Simulation summary

formula	case	theory	remark	E<sub>B</sub>(Ir 4f7/2) (E<sub>F</sub> = 0, calibrated to one experimental line) [eV]	E<sub>B</sub>(Ir 4f7/2) − E<sub>B</sub>(substrate Ir 4f7/2) [eV]	Ir 4f7/2 CLS in the initial-state approximation, relative to the substrate peak [eV]	relaxation contribution to the Ir 4f7/2 chemical shift with respect to the substrate peak [eV]
0.25 ML O(fcc)/Ir(111)-(2×2)	surface Ir atom (bonded to 9 Ir, and to I of the adsorbate; 1.2 Å below the adsorbate-free surface's top heavy atom; one of 3 alike) beside intact adsorbed TiI4, adsorption density 0.98 nm⁻²	r2SCAN ΔSCF on r2SCAN+rVV10 geometries	its lab check passed, but had no case like this; at best metastable, as a reacted form is lower; a bond of the surface opens	60.26	-0.55	-0.56	0.01